Formula & Space group & System & Method & Remark & Result \\
\hline
CsRbNb$_2$N$_4$ & F$\bar{4}$3m & - & BEEF-vdW & - & bulk modulus K 94 GPa \\
AgCu & R-3m & - & r2SCAN meta-GGA & - & theoretical electronic band gap 0.0 eV \\
NbMn$_4$P$_2$ & P4$_2$/mnm & (001) surface, film thickness 9.0 Å & HSE06 hybrid DFT & - & theoretical electronic band gap 0.0 eV \\
WIr$_3$Co$_2$ & C2/m & - & EV93 & - & density of states within about 0.2 eV of the Fermi energy 1.054 states/eV per atom; degree of spin polarisation around E$_F$ -35.03 %; highest spin magnetic moment among all atomic sites 1.516 μ_B \\
TiCo & Pm$\bar{3}$m & palladium at the cobalt position, substituted fraction x = 1/16 & r2SCAN meta-GGA & doubtful: it includes the strain energy of another functional's geometry & ΔE$_{sub}$ 0.2 eV \\
SrYAl$_4$ & F$\bar{4}$3m & neutral aluminum-site vacancy, supercell size: 24 atoms & r2SCAN meta-GGA & - & density of states within about 0.4 eV of the Fermi energy 0.511 states/eV per atom \\
In6PAs2Sb3 & P3m1 & Si substituting for As (site 2 of 2), 1 in 6 & optB88-vdW & - & theoretical HOMO-LUMO gap 0.000 eV \\
Nb$_5$Si$_4$ & P6$_3$/mcm & lead at the silicon position (8-fold site), substituted fraction x = 1/16 & r2SCAN+SOC & - & density of states within about 0.4 eV of the Fermi energy 0.549 states/eV per atom \\
HfZr$_4$Ti$_2$N$_7$ & R3m & carbon at the nitrogen position (site 2 of 7), doped with 14.3% carbon & r2SCAN meta-GGA & - & density of states within about 0.4 eV of the Fermi energy 0.338 states/eV per atom \\
Mg$_2$Pt$_3$Pd$_8$ & P$\bar{1}$ & (010) surface, film thickness 5.9 Å & HSE06 hybrid DFT & - & workfunction 4.5 eV \\
plumboselite (Pb$_3$SeO$_5$) & - & two-dimensional structure, thickness of 2 layers & r2SCAN+rVV10 & - & cleaving energy 0.7 J/m^2 \\
Ti2CuAl3 & P3m1 & neutral Al-on-Ti antisite (next to 3 Al, 3 Cu and 6 Ti), 24-atom cell & HSE06 hybrid DFT & - & density of states within about 0.4 eV of the Fermi energy 0.459 states/eV per atom \\
NaBeP & P$\bar{6}$m2 & (11$\bar{2}$0) surface, film thickness 9.1 Å & HSE12s & - & electron affinity (EA) 3.1 eV \\
Ba$_3$LaAg$_4$ & P4/mmm & (110) surface, film thickness 13.9 Å & HSE06 hybrid DFT & - & density of states within about 0.2 eV of the Fermi energy 0.829 states/eV per atom \\
HfAgGe$_2$ & P4/nmm & - & PET-OMAD-S (machine-learned potential) & - & atomic volume 17 Å^3/atom \\
Zr$_5$Ge$_3$N & P6$_3$/mcm & neutral zirconium-on-germanium antisite, 36-atom supercell, elemental reference states & r2SCAN+SOC & doubtful: it includes the strain energy of another functional's geometry & formation energy 3.7 eV \\
AgGe$_2$As$_3$ & Cc & - & DFT (PBEsol) & - & wavenumber of the lowest-lying optical phonon at the Brillouin zone centre (negative if imaginary) 35.13 cm-1 \\
GaAl$_3$N$_4$ & Cc & zinc at the gallium position, substituted fraction x = 1/4 & DFT-LDA & doubtful: the moment doesn't fit the electron count, so bands are partly filled on this k-mesh & net spin magnetization integrated over the cell 0.594 μ_B; highest spin magnetic moment among all atomic sites 0.160 μ_B \\
LaPd2Ga & P63/mmc & (10-10) surface, 7.6 Å film & r2SCAN meta-GGA & - & surface energy 1.4 J/m^2 \\
Cs2Mo3As3 & P-6m2 & - & r2SCAN meta-GGA & - & a-axis length 10.86 Å; unit-cell parameter c 4.456 Å \\
TaW3S5Te3 & Pm & P substituting for S (site 2 of 5), 1 in 10 & rVV10 & - & density of states within about 0.4 eV of the Fermi energy 0.416 states/eV per atom \\
Zr3CuAl3Ge2 & P-62m & neutral Al vacancy, 27-atom cell, from the pure elements & HSE06 hybrid DFT & doubtful: it includes the strain energy of another functional's geometry & formation energy 2.1 eV \\
La$_2$PdGa$_{10}$ & I4/mmm & (101) surface, film thickness 12.9 Å & HSE06 hybrid DFT & doubtful: it includes the strain energy of another functional's geometry & surface energy 0.9 J/m^2 \\
Ir$_2$Ni & Immm & - & EV93 & - & theoretical electronic band gap 0.0 eV \\
Mn$_5$FeCo$_4$ & P4/mmm & - & r2SCAN meta-GGA & doubtful & net magnetic moment μ 1.9 μB per atom \\
Nb$_3$V$_2$C$_2$N$_3$ & P3m1 & zirconium at the niobium position (site 1 of 3), substituted fraction x = 1/12 & r2SCAN meta-GGA & - & density of states within about 0.4 eV of the Fermi energy 0.524 states/eV per atom \\
La2Ag2Al3 & C2/m & Zn substituting for Al (5-fold site), 1 in 12 & DFT (PBEsol) & - & density of states within about 0.4 eV of the Fermi energy 0.651 states/eV per atom \\
SbAsTe$_3$ & C2/m & - & HSE06+D3(BJ) & - & theoretical largest spacing between adjacent energy levels near the Fermi level 0.484 eV; theoretical HOMO-LUMO gap 0.484 eV \\
Ru2Ni3Cu2 & R-3m & - & MACE-MPA-0 (machine-learned potential) & - & wavenumber of the lowest-lying optical phonon at the Brillouin zone centre (negative if imaginary) 55.35 cm-1 \\
CsK$_2$InBr$_4$ & I4/mmm & - & DFT (PBEsol) & doubtful: the cell and its end members may not have kept one structure & mixing enthalpy with respect to I4/mmm K$_3$InBr$_4$ and I4/mmm Cs$_3$InBr$_4$ 16.07 meV/atom \\
Ga$_3$PAsSb & P$\bar{4}$m2 & neutral phosphorus-on-arsenic antisite, 24-atom supercell, elemental reference states & DFT (PBEsol) & - & formation energy -0.1 eV \\
MgYAlGe$_2$ & P3m1 & (11$\bar{2}$0) surface, film thickness 8.5 Å & DFT (PBEsol) & - & IP 3.8 eV \\